crystal & system & functional & remark & initial-state Ga 1s binding-energy shift (relative to its element's mean in the defect-free film) [eV] & initial-state Ga 1s binding-energy shift (relative to the same atom without the defect) [eV] \\
\hline
InGaZnO4 (amorphous, low density, 5.53 g/cm³) & Ga atom (bonded to 4 O; 3.74 Å from the defect) at interstitial H (charge -1; as a hydroxyl; nearest metals In at 2.6 Å, In at 2.7 Å, In at 2.9 Å, Ga at 3.1 Å and In at 3.3 Å) & r2SCAN & not checked against measurements; a learned potential made the glass; metals trap two of the electrons, and in HSE06 such forms are almost never as stable as charge +1; without the cell's charged background, about 0.2 eV higher per unit of positive charge; with the core hole its sign may differ & 0.09 & 0.01 \\